Computed values

r2SCAN gives GaHf2AsSeS (P-4m2) (remark: with spin-orbit coupling) a formation energy with respect to competing phases of 52 meV atom⁻¹.